Simulation summary

Formula, Symmetry, Case, Functional, Result
HfTi₅Cr₆Ge₆, No. 11, (011)-oriented surface, r²SCAN, surface energy 1.91 J/m²
wurtzite MnO, P63mc, -, a test of r2SCAN+U's magnetic order (no splitting calculated), mean altermagnetic splitting in HSE06 0.000 eV